{"compound": "non-crystalline In–Ga–Zn oxide with [In]:[Ga]:[Zn] = 3:1:2", "system": "O atom (neighbours Ga at 1.86 Å (which has 4 O), Ga at 1.96 Å (4 O), In at 2.27 Å (5 O), In at 2.57 Å (6 O); 2.08 Å from the defect) at an O vacancy (charge 0; the missing O was bonded to 1 In, 2 Ga and 1 Zn; nearest metals In at 1.7 Å, Ga at 2.0 Å, Zn at 2.1 Å, Ga at 2.2 Å and In at 3.7 Å)", "method": "HSE06 ΔSCF on r²SCAN geometries", "remark": "not checked against measurements; a learned potential made the glass; it may ionize in a larger cell", "core-electron binding energy shift ΔCEBE of O 1s from the O mean in the defect-free film [eV]": 0.27}
{"compound": "clean MgO(100) slab", "system": "surface Mg atom (bonded to 5 O; 2.2 Å below the adsorbate-free surface's top heavy atom) beside the adsorbed product of the step SiMe3(NMe2) → SiMe3* + NMe2*, at a coverage of 0.71/nm²", "method": "r²SCAN ΔSCF on r²SCAN+rVV10 geometries", "remark": "its lab check passed, but had no case like this; its calibration, in a metal, may not carry over; the product may have lower forms", "E_B(Mg 2p3/2) (adsorbate-free surface E_vac = 0, calibrated to one experimental line) [eV]": 53.58}
{"compound": "amorphous Si2N2O with 1.7 NH2, 3.4 OH and 3.4 NH per nm²", "system": "reaction SiCl4 → SiCl3* + Cl*, 1.18 nm² cell", "method": "optB88-vdW//r²SCAN+rVV10", "remark": "r2SCAN+rVV10 missed its lab check on barriers; its edge-sharing tetrahedra may be unusually reactive; one patch of a glass that a learned potential made; the slab has a lower form", "activation barrier from the adsorbed state [eV]": 0.64, "transition-state level, with the zero of energy at the separated reactants [eV]": 0.09}
{"compound": "[Ni(NH3)6]2+ cation in aqueous media", "system": "octahedral coordination, spin triplet", "method": "B3LYP-D4/C-PCM with no outer waters", "highest harmonic vibrational frequency [cm-1]": 3570}
{"compound": "near-interface regular In–O bond, a-HfO2 on a-InGaZn4O7", "system": "0.7 Å into the amorphous InGaZn4O7 from interface 2, total charge 0, reaction: among the atoms of In-O + H2O, a step that breaks Zn-O, O-Hf, Hf-O, Hf-O and O-H and forms In-O, Zn-O, Hf-O and O-H", "method": "HISS", "remark": "one path at one site in one model; a more direct path may be much lower; not checked against measurements", "energy of the transition state with respect to the neutral site plus free H2O [eV]": 0.24}
{"compound": "hydroxylated w-ZnO(0001) with a bridging OH coverage of 5.6 nm⁻²", "system": "surface O atom (bonded to Zn, and to Mo of the adsorbate; accepting an H bond from O; 0.6 Å above the adsorbate-free surface's top heavy atom) beside intact adsorbed MoO2Cl2, at a coverage of 0.92/nm²", "method": "r²SCAN on r²SCAN+rVV10 geometries", "remark": "the slab has an unscreened polarization field; partly dissociated, with a bond stretched by over 18%; a bond of the surface opens", "initial-state Bader charge of O (no core hole) [e]": -1.02, "Bader charge of O with the core hole (hole charge included) [e]": -0.68}
{"compound": "pristine (001) facet of C54-type TiSi2", "system": "surface Ti atom (bonded to H and 8 Si, and to Si of the adsorbate; level with the adsorbate-free surface's top heavy atom) beside intact adsorbed trisilylamine, at a coverage of 0.64/nm²", "method": "r²SCAN ΔSCF on r²SCAN+rVV10 geometries", "remark": "its lab check passed, but had no case like this; the thin slab distorts; the surface is metastable, as it has a lower form; its calibration, in a metal, may not carry over; at best metastable, as a reacted form is lower; a bond of the surface opens", "Ti 2p3/2 binding energy (referenced to the Fermi level, calibrated to one measured line) [eV]": 453.83}
{"compound": "hexagonal wurtzite GaN having Mg on 6.25% of its cation sites and compensating vacancies on 2.08% of its N sites", "system": "zero stress, single Ga45Mg3N47 SQS, lowest-energy unconstrained switching path found, 48 f.u. reversed", "method": "DFT (LDA)", "remark": "not checked against measurements", "ferroelectric switching energy barrier [meV per formula unit]": 101.4}
{"compound": "Pd2Si", "space_group": "P-62m", "system": "0.2 at.% excess Si", "method": "RPBE + dilute-defect thermodynamics", "remark": "the same calculation in r2SCAN missed its lab check on diffusion in compounds; a lower path may exist; the crystal distorts easily, so it may depend on the cell", "Q_eff(V_Si, ⟂ c, 300 °C) = E_f + E_m [eV]": 3.65, "Arrhenius activation energy of D_⊥c for the Si antisite-vacancy pair at 300 °C, including defect formation and migration [eV]": 2.14, "in-plane (basal) effective diffusion activation energy for interstitial Si at 300 °C, sum of formation and migration energies [eV]": 2.88}
{"compound": "atomic N adsorbed on amorphous SiO2 with 4.1 F per nm²", "system": "coverage 0.69 per nm²", "method": "ωB97M-V//r²SCAN+rVV10", "remark": "not checked against measurements; distant slab atoms move, so it may depend on the cell's size; one small patch, and a learned potential made the glass; the surface is metastable, as it has a lower form; a bond of the surface opens", "adsorption energy, defined as E(adsorbate/surface) − E(surface) − E(free adsorbate) [eV]": -0.68, "binding energy relative to ½ N2 (negative = more stable than ½ N2) [eV]": 4.33}
{"compound": "the gas-phase reaction Zr(NMe2)4(OH2) → Zr(NMe2)4 + H2O", "method": "CCSD(T)//PBE0-D3(BJ)", "remark": "not checked against measurements", "BDE at 298 K [kJ mol⁻¹]": 30.3}
{"compound": "o-ZrO2 (Pca2₁, polar)", "system": "biaxially strained (+3%) (011) film, monodomain state, direction 1 the long axis and direction 3 the polar axis, with P measured from fluorite", "method": "DFT (LDA)", "remark": "not checked against measurements", "C44 [GPa]": 82, "C55 [GPa]": 68, "C66 [GPa]": 110}
{"compound": "single gas-phase pair of neutral As and W atoms", "system": "ΔE = E_pair − ΣE_atom, lowest electronic state identified", "method": "scalar-relativistic Hartree-Fock", "remark": "not checked against measurements", "pair potential V(r) at r = 0.35 Å [eV]": 8407.8, "pair potential V(r) at r = 0.4 Å [eV]": 5712.7, "pair potential V(r) at r = 0.45 Å [eV]": 4019.9, "pair potential V(r) at r = 0.5 Å [eV]": 2893.6, "pair potential V(r) at r = 0.6 Å [eV]": 1521.2, "pair potential V(r) at r = 0.7 Å [eV]": 837.4}
{"compound": "PH3 adsorbed on NiSi(111) exposing both Ni and Si atoms", "method": "rev-vdW-DF2", "remark": "this method missed its lab check", "energy of adsorption (negative = exothermic) [eV]": -0.82}
{"compound": "the gas-phase dissociative ionization e⁻ + P(SH) → P⁺ + SH + 2 e⁻", "method": "PBE0-D3(BJ)//ωB97X-D3(BJ)", "remark": "not checked against measurements; a ground state's spin is unsure", "thermodynamic threshold (T = 0 K) [eV]": 13.38}
{"compound": "gaseous IrOI", "system": "name: iodooxoiridium", "method": "ωB97M-V without VV10//ωB97X-D3(BJ)", "remark": "not checked against measurements; a ground state's spin is unsure; spin-contaminated", "static isotropic electronic polarizability α_iso [Å^3]": 11.8}